Simulation summary

barium copper arsenide BaCuAs in P213, #198 / HSE06 hybrid DFT / calculated largest eigenvalue gap in the neighborhood of the Fermi level: 1.443 eV / calculated E_gap (HOMO-LUMO): 1.443 eV
LiAlO2 in I41/amd, neutral O vacancy, 40-atom cell / B1WC / calculated largest eigenvalue gap in the neighborhood of the Fermi level: 4.817 eV / calculated E_gap (HOMO-LUMO): 4.817 eV
magnesium silver chloride MgAgCl3 in P-31m, #162, Al substituting for Mg, 1 of 6 replaced / HSE06 hybrid DFT / calculated largest eigenvalue gap in the neighborhood of the Fermi level: 4.183 eV / calculated E_gap (HOMO-LUMO): 0.000 eV
In7GaTe3Se5 in P3m1, neutral Te-on-In antisite (site 2 of 7), 48-atom cell / HSE06+D3(BJ) / calculated largest eigenvalue gap in the neighborhood of the Fermi level: 0.535 eV / calculated E_gap (HOMO-LUMO): 0.535 eV / total spin magnetic moment of the cell: 1 μB / maximum local spin moment: 0.424 μB
zinc bismuth oxide ZnBiO3 in P-1, #2, neutral O vacancy (site 5 of 6), simulation box of 40 atoms / DSH+SOC / calculated largest eigenvalue gap in the neighborhood of the Fermi level: 2.638 eV / calculated E_gap (HOMO-LUMO): 2.638 eV
rock-salt PbSe in Fm-3m, Ca substituting for Pb, 1 in 16 / AM05 / calculated largest eigenvalue gap in the neighborhood of the Fermi level: 0.458 eV / calculated E_gap (HOMO-LUMO): 0.458 eV; vs expt.: undoped PbSe (Fm-3m): band gap = 0.27 eV (approximate)
LiMgCl2Br in P21/m, #11, neutral Li vacancy, simulation box of 30 atoms / r2SCAN meta-GGA / calculated largest eigenvalue gap in the neighborhood of the Fermi level: 5.690 eV / calculated E_gap (HOMO-LUMO): 0.000 eV
Bi4Ta2O11 in P-1, P substituting for O (site 4 of 11), 1 in 22 / DFT (PBEsol) (remark: doubtful) / calculated largest eigenvalue gap in the neighborhood of the Fermi level: 1.469 eV
KAl2NbO6 in C2/c, neutral Nb vacancy, 40-atom cell / DFT (PBEsol) (remark: doubtful: the cell isn't fully relaxed) / calculated largest eigenvalue gap in the neighborhood of the Fermi level: 2.972 eV / calculated E_gap (HOMO-LUMO): 0.000 eV
rhenium iodide ReI3 in P21/m, #11 / r2SCAN+rVV10 / calculated largest eigenvalue gap in the neighborhood of the Fermi level: 0.946 eV / calculated E_gap (HOMO-LUMO): 0.946 eV
Rb3VCO8 in Cm, #8 / HSE06 hybrid DFT / calculated largest eigenvalue gap in the neighborhood of the Fermi level: 4.175 eV / calculated E_gap (HOMO-LUMO): 4.175 eV
Cs2UO2Cl4 in C2/m, #12, N substituting for O, x_N = 12.5% / DD-r2SCANH (remark: doubtful) / calculated largest eigenvalue gap in the neighborhood of the Fermi level: 4.247 eV
strontium vanadium oxide SrV4O10 in P-1, #2, Pt substituting for vanadium (site 3 of 4), 1 of 8 replaced / r2SCAN meta-GGA / calculated largest eigenvalue gap in the neighborhood of the Fermi level: 1.081 eV / calculated E_gap (HOMO-LUMO): 0.569 eV
Cs5Nb2S4Br9 in Immm, neutral H interstitial, 40-atom cell / DD-RSH-CAM (remark: doubtful) / calculated largest eigenvalue gap in the neighborhood of the Fermi level: 2.582 eV
Sr4N2BrI in R-3m, #166, O substituting for N, 1 of 8 replaced / r2SCAN meta-GGA / calculated largest eigenvalue gap in the neighborhood of the Fermi level: 2.033 eV / calculated E_gap (HOMO-LUMO): 0.000 eV
InGa6P3As4 in R3m, #160, neutral As-on-P antisite defect (site 2 of 3), simulation box of 42 atoms / HSE06 hybrid DFT / calculated largest eigenvalue gap in the neighborhood of the Fermi level: 1.420 eV / calculated E_gap (HOMO-LUMO): 1.420 eV
cesium lithium yttrium bromide CsLi2YBr6 in P1, #1, Zn substituting for Li (site 2 of 2), 1 of 6 replaced / r2SCAN meta-GGA / calculated largest eigenvalue gap in the neighborhood of the Fermi level: 2.584 eV / calculated E_gap (HOMO-LUMO): 1.040 eV
calcium scandium oxide CaSc2O4 in I41/amd, #141 / PBE0 / calculated largest eigenvalue gap in the neighborhood of the Fermi level: 6.300 eV / calculated E_gap (HOMO-LUMO): 6.300 eV
GeS2 in P42/nmc, #137 / GW (G₀W₀@PBEsol) / calculated largest eigenvalue gap in the neighborhood of the Fermi level: 2.459 eV / calculated E_gap (HOMO-LUMO): 2.459 eV; vs expt.: GeS2 (phase not stated): band gap = 3.4 eV
Rb2KAt3 in P-3m1, #164 / HSE06 hybrid DFT / calculated largest eigenvalue gap in the neighborhood of the Fermi level: 3.910 eV / calculated E_gap (HOMO-LUMO): 3.910 eV
alpha-SrSiO3 / r2SCANh / calculated largest eigenvalue gap in the neighborhood of the Fermi level: 6.176 eV / calculated E_gap (HOMO-LUMO): 6.176 eV
trigonal LiNbO3, Re substituting for Li, 1 of 14 replaced / mBEEF / calculated largest eigenvalue gap in the neighborhood of the Fermi level: 1.897 eV / calculated E_gap (HOMO-LUMO): 1.482 eV; vs expt.: undoped LiNbO3 (R3c): band gap = 4.0 eV (approximate)
cesium cadmium nickel fluoride Cs2CdNiF6 in Fm-3m, #225, neutral F interstitial, simulation box of 30 atoms / r2SCAN+rVV10 (remark: not the ground state) / calculated largest eigenvalue gap in the neighborhood of the Fermi level: 2.139 eV / calculated E_gap (HOMO-LUMO): 0.148 eV
half-Heusler ScRhTe / HSE06 hybrid DFT / calculated largest eigenvalue gap in the neighborhood of the Fermi level: 1.088 eV / calculated E_gap (HOMO-LUMO): 1.088 eV